Computed values

According to HSE06, the (100) CaBe2Ge2-type SrPd₂Sb₂ surface (9.3 Å film) has a computed band gap of 0.00 eV. Measurements on bulk SrPd2Sb2 (CaBe2Ge2 type, P4/nmm) find a band gap of 0 eV (a metal, no gap).

At the r2SCAN level, the (110) tetragonal Ir₄Co surface [I4/m, No. 87] (4.2 Å film) shows a net magnetic moment of 0.80 μB per atom.

At the r²SCAN+D3(BJ) level, a neutral missing tellurium atom (v_Te) (site 2 of 2) in triclinic Sn₂S₃Te [P1, No. 1] (24-atom cell, from the pure elements) shows a formation energy of 0.70 eV.

At the HSE12 level, the (110) tetragonal TaPdZn₂ surface [P4/mmm, No. 123] (10.1 Å film) shows a computed band gap of 0.00 eV.

According to HSE06, the (0001) hexagonal MoPt₃Ni₃ surface [P6₃/m, No. 176] (8.6 Å film) (remark: doubtful: it includes the strain energy of another functional's geometry) has a surface energy of 1.94 J/m².

According to PET-MAD-S 1.6 (machine-learned potential), orthorhombic Ba₂IrPdIn₄ [Amm2, No. 38] has a formation energy of -0.60 eV per atom.

According to vdW-DF3-opt1, a neutral missing vanadium atom (Va_V) (site 3 of 3) in trigonal TiV₃C₂Ge₂ [P3m1, No. 156] (32-atom cell) has a density of states within about 0.4 eV of the Fermi level of 0.559 states/eV per atom.

According to PBEsol+D3(BJ), a 2D form of rhombohedral GaGeSe [R-3m, No. 166] (1 layer) has a computed band gap of 0.49 eV.